Calculated properties

When the 121Sb Mössbauer spectrum of Sr2CrSbO6 (P21/c) is calculated with r2SCAN meta-GGA, the Sb isomer shift relative to InSb is 8.82 mm/s and the quadrupole coupling eQV_zz at the Sb site is -0.30 mm/s.